Calculated properties

insertion ScCl₃(g) + SiF₂(g) → Sc(SiClF₂)Cl₂(g) by collision-limit rate theory on PBE0-D3(BJ)//ωB97X-D3(BJ) (remark: the same calculation in ωB97M-V missed its lab check on rates; no saddle was found, and the real rate may be far lower; one step's saddle wasn't found in DFT; may be far slower at low pressure; the bond is only partly broken in the product) → log10 of an upper bound on the rate constant in cm³ molecule⁻¹ s⁻¹ (100 °C, high-pressure limit) -9.5, log10 of an upper bound on the rate constant in cm³ molecule⁻¹ s⁻¹ (200 °C, high-pressure limit) -9.4, log10 of an upper bound on the rate constant in cm³ molecule⁻¹ s⁻¹ (300 °C, high-pressure limit) -9.4, log10 of an upper bound on the rate constant in cm³ molecule⁻¹ s⁻¹ (400 °C, high-pressure limit) -9.4